Within hybrid DFT (HSE06), WMo₆ (101) [I4/mmm] (slab thickness = 9.3 Å) is found to have a computed energy band gap of 0.00 eV.

Ta₄Mn₆NiAu [P3̄m1] was studied in DFT (r2SCAN), where its volume equals 13.3 Å³ per atom.

Within DFT (PBEsol), a (110) film of TiTa2Ru4Al (about 9 Å thick, with Ir for the outermost Al) is found to have an average nearest-neighbor distance ⟨d_NN⟩ of 2.578 Å, an out-of-plane distance between the outermost atoms of 6.742 Å and a distance from a substituent to the closest unsubstituted atom of the slab of 2.609 Å.

Within DFT (PBEsol), Ti₄GaGeN₂ [P6̄m2] is found to have a minimum optical phonon frequency ω_min at the Γ point (imaginary modes negative) of 96.12 cm^-1.

Within rev-vdW-DF2, a sulfur dopant on a selenium site (S(Se)) (8-fold site) in Pd₃Se₂ [Cmcm] (1 in every 12 substituted) is found to have a substitutional energy of 0.02 eV.

Nb₃C₂ [R3̄c] was studied in PET-OMat-S (machine-learned potential), where its volume equals 13.2 Å³ per atom.

Within DFT (PBEsol), a germanium dopant on an arsenic site (Ge(As)) in Al₂PAs [Pca2₁] (1 in every 8 substituted) is found to have a computed maximum gap around the Fermi energy of 0.496 eV and a computed E_LUMO − E_HOMO of 0.000 eV.

A bismuth dopant on a selenium site (Bi(Se)) in MgCd₂SSe₂ [Imm2] (1 in every 10 substituted) was studied in DFT (PBEsol), where its substitutional energy equals 2.93 eV.

Ta₆Nb (101̄1) [R3̄] (slab thickness = 8.2 Å) was studied in SCAN+rVV10, where its DOS within ~0.2 eV of E_F equals 1.232 states/eV per atom.

PtPd₃ (112̄0) [P6̄m2] (slab thickness = 6.8 Å) was studied in r2SCAN+D3(BJ)+SOC, where its E_vac − E_F equals 4.79 eV.

Ba₂Ca₃Ag₂ [C2/m] was studied in DFT (PBEsol) (remark: without LO-TO splitting), where its highest Γ-point phonon frequency equals 163 cm^-1.

Within DFT (r2SCAN), Ba₂YOsO₆ (110) [Fm3̄m] (slab thickness = 8.8 Å) (remark: not the ground state) is found to have a DOS within ~0.2 eV of E_F of 0.214 states/eV per atom, a DOS spin polarization near E_F of 48.08 % and a largest single-site spin moment (m_max) of 1.234 μB.

Within DFT (PBEsol), Ag₄Zn (100) [C2/m] (slab thickness = 9.5 Å) is found to have a computed energy band gap of 0.00 eV.

The (001) surface of Ba3SiO [Pnma] (11.1 Å film) was studied in hybrid DFT (HSE06), where its E_vac − E_VBM equals 1.78 eV.

Within SG4, Mg₆AgAl (100) [I4/mmm] (slab thickness = 4.5 Å) (remark: doubtful) is found to have a DOS within ~0.2 eV of E_F of 0.548 states/eV per atom.

Within DFT (PBEsol), AuSn (100) [Pnma] (slab thickness = 13.0 Å) (remark: doubtful) is found to have a DOS within ~0.2 eV of E_F of 0.355 states/eV per atom.